Computed values

the perovskite modification of SrSnO3 (0% biaxial strain in the (001) film plane, Pnma symmetry, axes of the pseudocubic cell with a ≤ b) was studied in r2SCAN+rVV10 (remark: this method missed its lab check; r2SCAN+rVV10 missed a lab check of how strain shifts anatase's soft mode), where its soft-mode frequency along a equals 151 cm-1, its soft-mode frequency along b equals 149 cm-1, its soft-mode frequency along c equals 151 cm-1, its soft-mode share of the ionic permittivity along a equals 0.13, its soft-mode share of the ionic permittivity along b equals 0.30 and its soft-mode share of the ionic permittivity along c equals 0.17.

a (001) superlattice of rutile TiO2 and GeO2 (1 and 1 cation planes in turn, stress-free, space group Cmmm, the ideal rutile cell's axes a ≤ b) was studied in DFT (LDA) (remark: the same calculation in r2SCAN+rVV10 missed its lab check; undoped rutile TiO2 comes out much too soft), where its soft-mode frequency along a equals 248 cm-1, its soft-mode frequency along b equals 248 cm-1, its soft-mode frequency along c equals 122 cm-1, its soft-mode share of the ionic permittivity along a equals 0.52, its soft-mode share of the ionic permittivity along b equals 0.52 and its soft-mode share of the ionic permittivity along c equals 0.77.